Simulation summary

hexagonal La2O3 in P-3m1, Vac_La-mediated Ca_La diffusion, path: the lowest for long-range travel within one plane, charge -4 by r2SCAN (remark: the pair may not be bound; a rival form or path lies close; not checked against measurements) → migration volume ΔVm = ∂Em/∂P 10.2 Å³, ∂Em/∂ε_biax in the (001) plane, tensile strain positive -88 meV/%, lowest (signed) strain coefficient of the migration energy among orientations, under uniaxial tension along [100] -102 meV/%, upper limit over orientations of the slope of hopping barrier versus tensile strain, uniaxial loading along [100] 135 meV/%